Q: What does rev-vdW-DF2 give for CCCC(CF)O adsorbed on Al/Cu-terminated θ-CuAl2(101) (remark: the surface itself rearranges)?
A: The minimum adsorbate–surface C–Al distance is 1.96 angstrom, the minimum adsorbate–surface C–Cu distance is 2.12 angstrom, the minimum adsorbate–surface O–Al distance is 1.84 angstrom, the longest C-C bond length in the adsorbate is 1.45 angstrom, the intra-adsorbate C–O bond length is 1.35 angstrom and the intra-adsorbate C–F bond length is 1.38 angstrom.